Calculated properties

[r2SCAN] BaZnIn [P63/mmc, #194]: formation energy = -0.41 eV per atom
[SevenNet-l3i5 (machine-learned potential)] AgAu4PdSn2 [Pm, #6], Pm atomic arrangement with 56% mixed pairs: formation energy = -0.10 eV per atom
[r2SCAN] CsKTeF6 [P312, #149]: formation energy = -2.61 eV per atom
[PBEsol] Sr2CaCoS6 [P21/c, #14]: formation energy = -1.26 eV per atom
[PBEsol] Ni5Ag3 [Pmm2, #25]: formation energy = 0.25 eV per atom
[PBEsol] MoRuIrO6 [P-3m1, #164], P-3m1 atomic arrangement with 0% mixed pairs: formation energy = -1.07 eV per atom
[WC] CaTcF6 [R-3, #148]: formation energy = -2.84 eV per atom
[HSE06] CaPb2Te3 [I4/mmm, #139]: formation energy = -0.92 eV per atom